Calculated properties

PBEsol run on O7Sr9 (P-3m1, #164) finished: 300 K nanowire resistivity for a square cross section 8 nm on a side = 70.1 μΩ-cm
PBEsol run on HfN2Sc (P4/mmm, #123) finished: 300 K nanowire resistivity for a square cross section 8 nm on a side = 17.7 μΩ-cm
PBEsol run on Mg3N7Ti4 (C2/m, #12) finished: 300 K nanowire resistivity for a square cross section 8 nm on a side = 51.9 μΩ-cm
PBEsol run on PbSc3Te6 (C2/m) finished: 300 K nanowire resistivity for a square cross section 8 nm on a side = 62.5 μΩ-cm
PBEsol run on ScZrN2 (I41/amd) finished: 300 K nanowire resistivity for a square cross section 8 nm on a side = 19.8 μΩ-cm
PBEsol run on TaBeB (P63/mmc) finished: 300 K nanowire resistivity for a square cross section 8 nm on a side = 48.9 μΩ-cm
PBEsol run on MoSi4Ti (F222, #22) finished: 300 K nanowire resistivity for a square cross section 8 nm on a side = 39.0 μΩ-cm
PBEsol run on YCo2Si2 (I4/mmm) finished: 300 K nanowire resistivity for a square cross section 8 nm on a side = 19.1 μΩ-cm
PBEsol run on Al4Be16Rh3Ru (P-43m, #215) finished: 300 K nanowire resistivity for a square cross section 8 nm on a side = 51.7 μΩ-cm
PBEsol run on KZr11N12 (P-3m1) finished: 300 K nanowire resistivity for a square cross section 8 nm on a side = 28.1 μΩ-cm
PBEsol run on B4CoMg (Cmmm, #65) finished: 300 K nanowire resistivity for a square cross section 8 nm on a side = 24.8 μΩ-cm
PBEsol run on Co4PSi7 (P-43m, #215) finished: 300 K nanowire resistivity for a square cross section 8 nm on a side = 25.4 μΩ-cm
PBEsol run on CoNiSi4 (P4/mmm, #123) finished: 300 K nanowire resistivity for a square cross section 8 nm on a side = 24.6 μΩ-cm
PBEsol run on AlNTi2 MAX phase finished: 300 K nanowire resistivity for a square cross section 8 nm on a side = 30.1 μΩ-cm
PBEsol run on B4HfSc (C2/m, #12) finished: 300 K nanowire resistivity for a square cross section 8 nm on a side = 20.6 μΩ-cm
PBEsol run on LuCo2Si2 (I4/mmm) finished: 300 K nanowire resistivity for a square cross section 8 nm on a side = 19.5 μΩ-cm
PBEsol run on AsInPd5 (P4/mmm, #123) finished: 300 K nanowire resistivity for a square cross section 8 nm on a side = 37.3 μΩ-cm
PBEsol run on B5BeNbZr2 (P3m1, #156) finished: 300 K nanowire resistivity for a square cross section 8 nm on a side = 36.6 μΩ-cm
PBEsol run on C2NO2Sc6 (C2/m, #12) finished: 300 K nanowire resistivity for a square cross section 8 nm on a side = 34.0 μΩ-cm
PBEsol run on In7O12Sn (R-3, #148) finished: 300 K nanowire resistivity for a square cross section 8 nm on a side = 71.7 μΩ-cm
PBEsol run on Sc3S4 (Cmmm) finished: 300 K nanowire resistivity for a square cross section 8 nm on a side = 40.1 μΩ-cm
PBEsol run on BeSiY (P6_3/mmc, #194) finished: 300 K nanowire resistivity for a square cross section 8 nm on a side = 27.0 μΩ-cm
PBEsol run on vanadium aluminum carbide MAX phase (P6_3/mmc, #194) finished: 300 K nanowire resistivity for a square cross section 8 nm on a side = 21.0 μΩ-cm
PBEsol run on Bi2K (Fd-3m, #227) finished: 300 K nanowire resistivity for a square cross section 8 nm on a side = 46.5 μΩ-cm
PBEsol run on Cr2SiB2 (Cmmm) finished: 300 K nanowire resistivity for a square cross section 8 nm on a side = 18.5 μΩ-cm
PBEsol run on Mo2V (P-3m1, #164) finished: 300 K nanowire resistivity for a square cross section 8 nm on a side = 9.6 μΩ-cm
PBEsol run on N2TiZr (R-3m, #166) finished: 300 K nanowire resistivity for a square cross section 8 nm on a side = 23.8 μΩ-cm
PBEsol run on AgHfIr2Mg2 (P4/mmm, #123) finished: 300 K nanowire resistivity for a square cross section 8 nm on a side = 11.4 μΩ-cm
PBEsol run on CuPd5Zn3 (I4mm, #107) finished: 300 K nanowire resistivity for a square cross section 8 nm on a side = 22.0 μΩ-cm
PBEsol run on CoNi3Si8 (C2/m, #12) finished: 300 K nanowire resistivity for a square cross section 8 nm on a side = 38.1 μΩ-cm
PBEsol run on AgCa2N (P-1, #2) finished: 300 K nanowire resistivity for a square cross section 8 nm on a side = 50.5 μΩ-cm
PBEsol run on AgDy2Ir (Fm-3m, #225) finished: 300 K nanowire resistivity for a square cross section 8 nm on a side = 27.5 μΩ-cm